First-principles data

crystal  symmetry  theory  remark  formation energy [eV/atom]  experiment
CaZnGe  P-62m  DFT (LDA)  doubtful: it includes the strain energy of another functional's geometry  -0.51  -
Rb3Mn2Br7  I4/mmm  DFT-PBEsol  not the ground state  -1.36  -
Al2B2N3As  Cm  PET-OMAD-S (machine-learned potential)  -  -0.63  -
Ba6ZrO8  Fm-3m  DFT-r2SCAN  doubtful: two programs disagree under PBEsol  -3.04  -
MgCd2HgTe4  I-4  DFT-PBEsol  -  -0.42  -
TaSn2PtSe8  Pm  DFT (LDA)  doubtful: it includes the strain energy of another functional's geometry  -0.42  -
AgAuN2O6  P2  DFT (LDA)  doubtful: it includes the strain energy of another functional's geometry  -0.31  -
PdCu2Sn2  P-6m2  DFT-HSE06  doubtful: it includes the strain energy of another functional's geometry  -0.21  -
Pb2Sn2SeTe3  R-3m  PET-OMat-S (machine-learned potential)  -  -0.38  -
Sn6CuAg5  R-3  r²SCAN+SOC  -  0.10  -
Hf3Zr5In2Bi2  Imm2  SevenNet-0 (machine-learned potential)  -  -0.20  -
FeCo5Zn2  I4/mmm  DFT-r2SCAN  doubtful: it includes the strain energy of another functional's geometry  -0.04  -
Fe3CoPtNi3  Fmmm  MS1  doubtful: it includes the strain energy of another functional's geometry  -0.15  -
CrMoB  P4/nbm  PET-OMat-S (machine-learned potential)  -  -0.33  -
Gd2ZrO5  Cmcm  DFT-r2SCAN  doubtful: it includes the strain energy of another functional's geometry  -3.75  -
Ge4Sb2Te5Se  Pm  DFT-r2SCAN  doubtful: it includes the strain energy of another functional's geometry  -0.01  -
Au5Zn2  C2/c  DFT-HSE06  doubtful: it includes the strain energy of another functional's geometry  -0.16  -
Ge5As  C2/m  PBEsol+D3(BJ)  doubtful: it includes the strain energy of another functional's geometry  0.10  -
Na4C4PN3  Fmm2  optB88-vdW  doubtful: it includes the strain energy of another functional's geometry  -0.11  -
Cs2LiDyBr6  P4/mmm  SOGGA11  doubtful: it includes the strain energy of another functional's geometry  -1.45  -
In3GaAs2Sb2  Amm2  DFT-r2SCAN  -  -0.28  -
Pb2Sn2TeS3  P4/mmm  DFT-PBEsol  -  -0.37  -
LiAlSi2O6  C2/c  DFT-PBEsol  -  -2.86  formation enthalpy = -730.1 kcal/mol (α spodumene, 298 K)
Ti5Sb3  I4/mcm  TM  doubtful: it includes the strain energy of another functional's geometry  -0.59  -
Zr2NbSi2  P4/mbm  r²SCAN+D3(BJ)-ATM  doubtful: it includes the strain energy of another functional's geometry  -0.94  -
CrAlSe3  Cmc21  DFT-r2SCAN  doubtful: it includes the strain energy of another functional's geometry  -0.93  -
VPd3Cu2  P4/mmm  DFT-r2SCAN  -  -0.16  -
SrCeN2  R-3m  DFT-PBEsol  -  -1.26  -
Cu2ZrSTe2  C2/m  DFT-r2SCAN  -  -0.77  -
AuIn2SnBi  P3m1  r²SCAN+SOC  doubtful: it includes the strain energy of another functional's geometry  -0.05  -
Ta2SnO6  C2/m  r²SCAN+rVV10  doubtful: it includes the strain energy of another functional's geometry  -2.67  -
Hg2SeS  Cm  MACE-MPA-0 (machine-learned potential)  -  -0.17  -